NiAlGe [No. 216] by DFT-r2SCAN => cell volume per atom 14.6 Å³ per atom
TlLaF₆ [No. 12] by DFT-r2SCAN => total magnetic moment per atom 0.00 μ_B/atom